{"formula": "amorphous InGaZnO_x (In/Ga/Zn molar ratio 1/3/6)", "case": "Ga atom (bonded to 4 O; 3.68 Å from the defect) at an O vacancy (charge 0; the missing O was bonded to 2 Ga and 1 Zn; nearest metals Ga at 1.0 Å, Ga at 2.0 Å, Zn at 2.4 Å, Zn at 3.1 Å and Zn at 3.6 Å)", "xc": "HSE06 on r²SCAN geometries", "remark": "such values missed their lab check; a learned potential made the glass", "C_Q (e²qQ/h) of ⁷¹Ga [MHz]": -12.3}
{"formula": "the reaction Co(EtCp)* → Co(cyclo[C(CHCH3)CHCHCHCH])* + H* on Co/Si-terminated CoSi2(110)", "xc": "harmonic transition-state theory on optB88-vdW//rev-vdW-DF2", "remark": "the same calculation in rev-vdW-DF2 missed its lab check on barriers; the surface itself rearranges", "log10 of the reverse rate coefficient in s⁻¹ per surface site at 300 °C, for unit coverages of the reacting species": 7.1}
{"formula": "an antiparallel bilayer of MgCl2 on GaS in AbbA CbA stacking", "case": "sites lettered from the bottom, anions in capitals, strained to a common lattice", "xc": "rev-vdW-DF2", "remark": "not checked against measurements", "Ev vs. top-surface vacuum level [eV]": -6.282, "E_CBM − E_vac (top side) [eV]": -3.896}
{"formula": "bare Pt(111)", "case": "O atom (bonded to Ru) of intact adsorbed RuO4, coverage 0.94 per nm²", "xc": "RPBE ΔSCF on r²SCAN+rVV10 geometries", "remark": "not checked against measurements; a charge-transfer final state, so the main line may lie higher", "O 1s binding energy shift relative to O bonded to Ru in gas-phase RuO4 (work function of the adsorbate-free surface added) [eV]": -4.41}